{"compound": "Si-O bond breaking by H2O, with assistance from HF, in the water-solvated Si(OSiH₃)₃-OH cluster model of SiO₂", "system": "3 further explicit waters, etchant at 1 mol/L, associative path", "method": "r2SCAN-D4/SMD//B3LYP-D4", "remark": "this method missed its lab check", "Gibbs energy barrier at 25 °C (largest rise from the reactants or any minimum reached first) [kJ/mol]": 71.5, "log10 of the Eyring rate per bond in s⁻¹ (25 °C, 1 mol/L of etchant)": 0.3}
{"compound": "elementary step SiH₂Cl₂* → SiHCl₂* + H* on the F-precovered (5.1 per nm²) Si-terminated PtSi(011) surface, axes b < a < c", "system": "1.58 nm² cell", "method": "RPBE//rev-vdW-DF2", "remark": "any barrier to entering the layer is left out", "energy of the transition state relative to the gas-phase reactant [eV]": 1.15}
{"compound": "amorphous SnO2", "system": "reaction Sn-O + H2O → Sn-OH + H-O of one molecule with one Sn-O bond, at one 1.93 Å bond picked for a low transition state, with the attacked Sn bonded to 5 O, and the leaving O to 2 Sn at an angle of 128° to the bond", "method": "rev-vdW-DF2 on r2SCAN+rVV10 geometries", "remark": "barely checked against measurements; a learned potential made the glass; probably about 0.2 eV too low, to judge by coupled cluster on molecules; the search is unsure in glasses with a metal; next to no barrier is left with zero-point energy; the attacked bond doesn't fully break", "activation barrier (from the molecule's lowest state beside the bond) [eV]": 0.00}
{"compound": "Au adatom on freestanding 1H-MoS₂ (monolayer, ε = 4% biaxial tension) with one S vacancy on each side, nearest to each other", "system": "where it lands", "method": "r2SCAN+rVV10", "remark": "this method missed its lab check", "distance from the sheet's mid-plane [Å]": 1.95}
{"compound": "Si2N2O", "space_group": "Cmc21", "system": "C on N's site next to C on N's site, charge +2, atom: C with 1 C at 1.42 Å and 2 Si at 1.75 to 1.86 Å, part of the defect", "method": "r2SCAN ΔSCF", "remark": "such values missed their lab check; less sure, as charge may have moved towards the hole", "core-level C 1s binding-energy shift (relative to C on N's site at charge -1) [eV]": 5.35, "final-state (screening) part of the C 1s shift (relative to C on N's site at charge -1) [eV]": -0.75}
{"compound": "aqueous Si(OH)₃-OSiH₃ + H₃PO₄ reaction (Si–O cleavage, SiO₂ cluster model)", "system": "2 further explicit waters, etchant at 1 mol/L, associative path", "method": "r2SCAN-D4/SMD//B3LYP-D4", "remark": "this method missed its lab check; the change with temperature is unreliable", "log10 of the Eyring rate per bond in s⁻¹ (80 °C, 1 mol/L of etchant)": 2.4, "log10 of the Eyring rate per bond in s⁻¹ (160 °C, 1 mol/L of etchant)": 2.6}
{"compound": "amorphous SiO₂ bearing 4.1 fluorine atoms per square nanometer", "system": "C atom (bonded to 3 H and C; one of 2 alike) of intact adsorbed Hf(MeCp)2Me(OMe), coverage 0.69 per nm²", "method": "r2SCAN ΔSCF on r2SCAN+rVV10 geometries", "remark": "its lab check passed, but had no case like this; one small patch, and a learned potential made the glass; the surface is metastable, as it has a lower form; partly dissociated, with a bond stretched by over 18%", "core-level C 1s binding energy (from the vacuum level of the adsorbate-free surface, calibrated to one measured line) [eV]": 290.73}
{"compound": "Co diffusion along the coincidence interface of Cu(111) with C-terminated 3C-SiC(-1-1-1)", "system": "matched at 13:9 surface cells, rotated by 13.9°, SiC strained by -1.4% and -1.4%", "method": "r²SCAN", "remark": "this method missed its lab check; an idealized interface", "activation energy including any defect formation (along [-101]) [eV]": 1.34, "activation energy including any defect formation (along [1-21]) [eV]": 1.34, "activation energy in the easiest direction minus the bulk's [eV]": -0.64, "activation energy in the easiest direction minus the bulk's, plus the segregation energy [eV]": -0.86}
{"compound": "reaction Ni(iPr-amd)2* → Ni(CH3CH(CH3)NC(CH3)NC(CH3)CH3)(iPr-amd)* + H* on Al/Ni-terminated NiAl(110) precovered with 0.6 iPr-amd per nm²", "system": "1.64 nm² cell, iPr-amd: N,N'-diisopropylacetamidinate", "method": "harmonic transition-state theory on rev-vdW-DF2", "remark": "this method missed its lab check on clean surfaces' barriers; any barrier to entering the layer is left out; may be too fast, as any rise to the separated fragments isn't counted", "log10 of the reaction probability per collision from the gas (300 °C, if the layer doesn't block it)": -5.1}
{"compound": "cubic ruthenium monosilicide", "space_group": "Pm3̄m", "system": "vacancy-assisted Fe migration, on Si's site, paired with a vacancy of Si", "method": "RPBE on r2SCAN geometries", "remark": "not checked against measurements", "solute-vacancy binding energy (positive if they attract) [eV]": -0.04}
{"compound": "amorphous phase of In-Ga-Zn-O with 3:1:2 cation stoichiometry", "system": "O atom (neighbours Zn at 1.98 Å (which has 4 O), Zn at 2.04 Å (4 O), In at 2.18 Å (5 O), In at 2.26 Å (5 O); 2.41 Å from the defect) at an O vacancy (charge +2; the missing O was bonded to 2 In and 1 Zn; nearest metals Zn at 2.2 Å, In at 2.6 Å, In at 2.6 Å, Zn at 2.9 Å and In at 3.1 Å), 1 eV broadening, energy scale calibrated to ZnO's measured peak", "method": "LAK with a full core hole on r2SCAN geometries", "remark": "not checked against measurements; a learned potential made the glass", "peak cross-section of the O K-edge absorption (1st of 2 peaks) [Mb]": 1.17, "peak cross-section of the O K-edge absorption (2nd of 2 peaks) [Mb]": 0.45}
{"compound": "amorphous Ga-Zn oxide (Ga:Zn = 2:1)", "system": "O atom (neighbours Ga at 1.81 Å (which has 4 O), Ga at 1.84 Å (4 O), Ga at 1.90 Å (5 O)), defect-free, quenched sample 1, 1 eV broadening, energy scale calibrated to ZnO's measured peak", "method": "r2SCAN with a full core hole", "remark": "such values missed their lab check; a learned potential made the glass", "onset of the O K-edge absorption (where the cross-section reaches 0.25 Mb) [eV]": 533.33, "centroid of the O K-edge absorption (over 528 to 548 eV) [eV]": 538.99, "peak energy of the O K-edge absorption (1st of 2 peaks) [eV]": 535.2, "peak energy of the O K-edge absorption (2nd of 2 peaks) [eV]": 537.9}
{"compound": "bare Co(0001)", "system": "surface Co atom (bonded to 9 Co, and to Cl of the adsorbate; 0.1 Å above the adsorbate-free surface's top heavy atom; one of 4 alike) beside intact adsorbed HfCp2Cl2, coverage 1.19 per nm²", "method": "PBEsol ΔSCF on r2SCAN+rVV10 geometries", "remark": "its lab check passed, but had no case like this; its calibration, in a metal, may not carry over; about the mean of a spin-split line", "core-level Co 2p3/2 binding energy (from the Fermi level, calibrated to one measured line) [eV]": 778.12}
{"compound": "Si(100)-(2×1), with one F on each dimer atom", "system": "etch step F2(g) → F (on a further Si) + F (on the site's neighbour Ge and the site's own Si), with the surface's Ge-Si (the named bond) parted (the first reaction of F2 near the Si-Ge back bond of (*Ge)2(*GeF)SiF; Ge in place of three of the site's Si neighbours), 1.18 nm² cell", "method": "rev-vdW-DF2//r2SCAN+rVV10", "remark": "not checked against measurements", "adsorption energy before reaction (negative if bound) [eV]": -0.12, "reaction energy (from the separated reactants to the product) [eV]": -5.61}
{"compound": "bare Pt(111) substrate", "system": "ordered monolayer of the sulfonic acid C4H10O3S (R-SO3H → RSO3* + ½ H2, R = butyl), 5 molecules per nm², 1 per cell", "method": "BEEF-vdW on rev-vdW-DF2 geometries", "remark": "not checked against measurements", "work function of the uncoated surface [eV]": 5.92}
{"compound": "monoclinic ZrO2", "space_group": "P21/c", "system": "Sc on Zr's site, charge +1, spin 1, about C1 symmetry, nucleus: Sc with 7 O at 2.10 to 2.22 Å, part of the defect, 2.16 Å from the atom with the most spin", "method": "PBEsol on HSE06 geometries", "remark": "a lower, rearranged state exists", "net spin on the atom (in its Voronoi cell) [electrons]": -0.015}
{"compound": "amorphous phase of In-Ga-Zn-O with 1:2:1 cation stoichiometry", "system": "O atom (bonded to 2 In and 1 Ga; 2.96 Å from the defect) at an O vacancy with one H 3.9 Å away (charge -1; as H on metal; the missing O was bonded to 1 In, 2 Ga and 1 Zn; the metals nearest to the vacant site are Ga at 1.8 Å, In at 2.0 Å, In at 2.2 Å, Zn at 2.5 Å and In at 3.2 Å)", "method": "r²SCAN", "remark": "such values missed their lab check; a learned potential made the glass; the structure isn't a minimum in HSE06; metals trap two of the electrons, and in HSE06 such forms are almost never as stable as charge +1", "quadrupole coupling C_Q of ¹⁷O [MHz]": 3.66, "field-gradient asymmetry η": 0.65}
{"compound": "the reaction Ti(CH3)(Cp)* → Ti(Cp)* + CH3* on Si/Ti-terminated C54-TiSi2(131) (axes a < b < c)", "method": "optB88-vdW//rev-vdW-DF2", "remark": "the same calculation in rev-vdW-DF2 missed its lab check", "activation barrier from the adsorbed reactant [eV]": 1.04}
{"compound": "Mo3Si", "space_group": "Pm-3n", "system": "interstitial Li", "method": "r²SCAN", "Bader charge of Li [e]": 0.75, "magnetic moment of Li [μB]": 0, "relaxation volume [Å³]": 11.2, "shortest Li-Mo distance [Å]": 2.09, "shortest Li-Si distance [Å]": 2.24}
{"compound": "amorphous gallium-zinc oxide (1:2 Ga:Zn)", "system": "O atom (bonded to 2 Ga and 2 Zn; 3.23 Å from the defect) at interstitial H (charge -1; as a hydroxyl; nearest metals Zn at 2.4 Å, Zn at 2.4 Å, Zn at 2.4 Å, Zn at 2.7 Å and Ga at 2.9 Å)", "method": "r²SCAN", "remark": "not checked against measurements; a learned potential made the glass; it may ionize in a larger cell; metals trap two of the electrons, and in HSE06 such forms are almost never as stable as charge +1; includes a lasting rearrangement of the glass; without the cell's charged background, about 0.2 eV higher per unit of positive charge; with the core hole its sign may differ", "initial-state O 1s binding-energy shift (relative to its element's mean in the defect-free film) [eV]": -0.09, "initial-state O 1s binding-energy shift (relative to the same atom without the defect) [eV]": -0.16}
{"compound": "gas-phase dissociative ionization e⁻ + Co(CO)(NO)(PMe3) → Co(CO)(PMe3)⁺ + NO + 2 e⁻", "method": "B2GP-PLYP-D3(BJ)//ωB97X-D3(BJ)", "remark": "not checked against measurements", "thermochemical threshold energy at 0 K [eV]": 7.20}
{"compound": "the gas-phase ligand exchange MoH2(EtCp)2 + SiH2Cl2 → MoH(EtCp)2Cl + SiH3Cl", "method": "transition-state theory with Eckart tunneling on PW6B95-D3(BJ)//ωB97X-D3(BJ)", "remark": "not checked against measurements", "log10 of the rate constant in cm³ molecule⁻¹ s⁻¹ (100 °C, high-pressure limit)": -30.7, "log10 of the rate constant in cm³ molecule⁻¹ s⁻¹ (200 °C, high-pressure limit)": -27.6, "log10 of the rate constant in cm³ molecule⁻¹ s⁻¹ (300 °C, high-pressure limit)": -25.5, "log10 of the rate constant in cm³ molecule⁻¹ s⁻¹ (400 °C, high-pressure limit)": -24.0}
{"compound": "adsorbate-free Pd(111)", "system": "surface Pd atom (bonded to 9 Pd, and to In of the adsorbate; level with the adsorbate-free surface's top heavy atom; one of 3 alike) beside reacted InMe3 (split into CH3In (on Pd) and 2 × CH3 (on Pd)), coverage 0.95 per nm²", "method": "r2SCAN+rVV10", "remark": "other products may be lower", "shortest bond length Pd-Pd [Å]": 2.73, "longest bond length Pd-Pd [Å]": 2.81, "bond length Pd-In (to the adsorbate) [Å]": 2.63}
{"compound": "Ni₂Al₃(101̄1)-Al surface carrying an atomic H adlayer", "system": "1.21 nm² cell", "method": "rev-vdW-DF2", "remark": "not checked against measurements; the surface itself rearranges; at best metastable in rev-vdW-DF2", "mean formation energy per adsorbate (24.0 per nm², against H2(g)) [eV]": 0.00}
{"compound": "wurtzite AlN", "space_group": "P63mc", "system": "C on N's site next to Ca on Al's site, charge -1, spin 1/2, about C3v symmetry, nucleus: Al with 3 N at 1.89 to 1.90 Å and 1 C at 1.92 Å, 1.92 Å from the atom with the most spin, mean of 3 alike", "method": "r2SCAN on HSE06 geometries", "remark": "the isotropic part lacks core polarization", "isotropic ²⁷Al hyperfine coupling a [MHz]": -35.8, "axial ²⁷Al hyperfine coupling b (A∥ = a + 2b) [MHz]": 0.94}
{"compound": "amorphous In-Ga oxide (In:Ga = 1:2)", "system": "H atom (neighbours Ga at 1.80 Å (which has 4 O), In at 1.96 Å (5 O), In at 2.10 Å (5 O); nearest O at 2.40 and 2.40 Å) at interstitial H (charge -1; as H on metal; nearest metals Ga at 1.8 Å, In at 2.0 Å, In at 2.1 Å, Ga at 3.0 Å and Ga at 3.6 Å)", "method": "LAK on r2SCAN geometries", "remark": "such values missed their lab check, which had only other elements; a learned potential made the glass; usually not the lowest form at this charge; the sign means little, as η is near 1", "quadrupole coupling C_Q of ²H [MHz]": 0.047, "field-gradient asymmetry η": 0.93}
{"compound": "the reaction MoO2Br* → MoOBr* + O* on Si-terminated Mo5Si3(110)", "method": "r2SCAN+rVV10//rev-vdW-DF2", "remark": "this method puts whole depositions too far uphill", "reaction energy (each species adsorbed separately) [eV]": -0.42}
{"compound": "cubic yttrium sesquioxide", "system": "N-Al pair (N_O–Al_Y), charge +3, on the Y site with 6 O at 2.25 to 2.33 Å, atom: N with 2 O at 1.48 to 1.51 Å, 1 Al at 1.91 Å and 2 Y at 2.65 to 2.88 Å, part of the defect", "method": "HSE06 ΔSCF on r2SCAN geometries", "remark": "such values missed their lab check", "core-level N 1s binding-energy shift (relative to N on O's site at charge -1) [eV]": 7.72}
{"compound": "reaction Hf(MeCp)2(NH)* → Hf(MeCp)2* + NH* on Hf/N-terminated HfN(100)", "method": "harmonic transition-state theory on r2SCAN+rVV10//rev-vdW-DF2", "remark": "the same calculation in rev-vdW-DF2 missed its lab check on barriers; an adsorbate's ring lies on the surface, and has nearly left its metal; the barrier may be far too high, as the path may not begin at the reactant's lowest pose", "log10 of the forward rate constant in s⁻¹ (200 °C)": -11.9, "log10 of the forward rate constant in s⁻¹ (300 °C)": -7.5, "log10 of the forward rate constant in s⁻¹ (400 °C)": -4.5}
{"compound": "amorphous In-Ga-Zn oxide (In:Ga:Zn = 5:1:6)", "system": "O atom (bonded to 2 In and 2 Zn; 3.02 Å from the defect) at interstitial H (charge -1; as H on metal; nearest metals Zn at 1.7 Å, In at 1.9 Å, Zn at 2.2 Å, Zn at 3.3 Å and Zn at 3.3 Å)", "method": "r²SCAN", "remark": "not checked against measurements; a learned potential made the glass; usually not the lowest form at this charge; without the cell's charged background, about 0.2 eV higher per unit of positive charge; with the core hole its sign may differ", "initial-state O 1s binding-energy shift (relative to its element's mean in the defect-free film) [eV]": 0.01, "initial-state O 1s binding-energy shift (relative to the same atom without the defect) [eV]": -0.15}
{"compound": "anatase (titanium(IV) oxide)", "system": "Bi replacing Ti (Bi_Ti), charge 0, spin 1/2, about D2d symmetry, nucleus: Ti with 6 O at 1.93 to 1.97 Å, 3.17 Å from the atom with the most spin, mean of 4 alike", "method": "r2SCAN on HSE06 geometries", "remark": "this charge is never the stable one; in a test radical the isotropic part was over 25% off the all-electron value", "isotropic ⁴⁷Ti hyperfine coupling a [MHz]": 2.30, "axial ⁴⁷Ti hyperfine coupling b (A∥ = a + 2b) [MHz]": 0.40}
{"compound": "[Co(H₂PO₄)₃(H₂O)₃]⁻(aq)", "system": "octahedral, quartet, ligand bound by 3 phosphoryl O, protonated at phosphoryl O ×6; ligand, in any protonation state: phosphate", "method": "B3LYP-D4/C-PCM with no outer waters", "shortest bond length from Co to the ligand's phosphoryl O [Å]": 2.053, "longest bond length from Co to the ligand's phosphoryl O [Å]": 2.159, "shortest bond length from Co to water [Å]": 2.145, "longest bond length from Co to water [Å]": 2.152}